ωB97M-V//PBE0-D3(BJ) gives the gas-phase reaction CH3CH(CH3)NCHCHNH → CH3CHCH3 + NHCHCHN (remark: not checked against measurements) a molar reaction enthalpy at 298 K of 321.5 kJ/mol.

RPBE//rev-vdW-DF2 predicts that CH3C* on the Si-terminated hexagonal MoSi2(10-11) surface (remark: the same calculation in rev-vdW-DF2 missed its lab check) has an E_f (vs. CH4(g), H2(g)) of 2.35 eV.

PBEsol on r2SCAN geometries gives an interstitial Cu solute atom in hydrogen-containing amorphous silicon nitride (SiN:H, 20% H) (ground-state site in each structural model, averaged over models) (remark: not checked against measurements; the glass is a bond-switching model; the guest binds to a flaw of the glass in some cells; inside a band) a (2+/1+) defect level above the top of the valence band of -0.23 eV.

rev-vdW-DF2 predicts that the reaction Pt(acac)2* + H* → Pt(acac)* + Hacac* on Si-terminated PtSi(011) (axes b < a < c) (Hacac: acetylacetone (enol), acac: acetylacetonate) (remark: this method missed its lab check; a much lower path may exist; DFT didn't follow the whole path) has a reaction barrier referenced to the separately adsorbed reactants of 1.23 eV.

optB88-vdW//rev-vdW-DF2 predicts that the reaction AlH2(acac)* → AlH(acac)* + H* on Al/Ni-terminated NiAl(110) (acac: acetylacetonate) (remark: this method puts whole depositions too far uphill) has a reaction energy with each species adsorbed separately of -0.14 eV.

r2SCAN+rVV10 gives the reaction Ru(chd)(CO)3 → Ru(chd)(CO)2* + CO (Ru(chd)(CO)3 = tricarbonyl(1,3-cyclohexadiene)ruthenium) at a full inhibitor layer of acetic acid (bound by AcOH + OH* → C2H3O2* + H2O; 0.7 per nm²) on methylated amorphous SiO2 with 2.8 Si-CH3/nm² and 1.4 OH/nm² (model of SiOCH) (1.45 nm² surface unit cell) (remark: an unconfirmed saddle; one patch of a glass that a learned potential made; the slab may have a lower form) a transition-state Ru–O distance (reacting atoms) of 2.71 Å and a transition-state Ru–C distance (reacting atoms) of 2.73 Å.

optB88-vdW//rev-vdW-DF2 predicts that the reaction Co(CO)3(NO)* → Co(CO)2(NO)* + CO* on Co(0001) (remark: this method puts whole depositions too far uphill; a ligand is bound by another atom than usual) has a reaction energy with each species adsorbed separately of -0.15 eV.

r2SCAN+rVV10 gives HfCl4 adsorbed on a full inhibitor layer of CF3COOH (bound by CF3COOH → C2O2F3* + ½ H2; 6.3 per nm²) on clean Ru(0001) surface (1.57 nm² surface unit cell) (remark: not checked against measurements) an energy change on adsorption of the intact molecule (negative if bound) of -0.35 eV.

HSE06 ΔSCF on r2SCAN geometries gives an O atom (neighbours Ga at 1.81 Å (which has 4 O), Zn at 1.94 Å (4 O), Zn at 2.01 Å (3 O), Zn at 2.46 Å (5 O); 2.49 Å from the defect) at interstitial H (charge -1; as H on metal; nearest metals Zn at 1.7 Å, Zn at 1.8 Å, Ga at 3.0 Å, Ga at 3.0 Å and Zn at 3.2 Å) in InGaZnO4 in the amorphous phase (remark: not checked against measurements; a learned potential made the glass; usually not the lowest form at this charge; without the cell's charged background, about 0.2 eV higher per unit of positive charge) an oxygen 1s core-level binding energy minus its mean value in the film without defects of -0.59 eV.

PBE0-D3(BJ)//ωB97X-D3(BJ) predicts that the gas-phase electron-impact dissociative ionization e + SeI3 → SeI2⁺ + I + 2e (remark: not checked against measurements) has a thermochemical threshold at 0 K of 8.95 eV.

r2SCAN + T-matrix and Boltzmann transport predicts that a Mg_i center in wurtzite aluminum nitride (q = +2, defect density 1×10²⁰ cm⁻³, without phonon-carrier scattering, orientational average) (remark: this method missed its lab check on dopants that give free carriers; the defect's scattering is probably a little low) has a phonon thermal conductivity degradation (T = 300 K) of 46 % and an excess thermal resistivity at 300 K of 2.5 m K/kW.

HSE06 on r2SCAN geometries gives Si3Ge (space group P-4m2) in which As replaces 6.25% of the Ge atoms (7.5×10²⁰ cm⁻³) (ordered-alloy model without spin-orbit coupling, periodic arrangement of neutral dopant atoms, undoped bulk r2SCAN cell dimensions) (remark: this method missed its lab check; the sampled k-points may miss some valleys) a Fermi level position above the VBM of 1.276 eV, a conduction-electron optical mass m_opt of 0.432 m_0 and a Drude plasma frequency of 1.55 eV.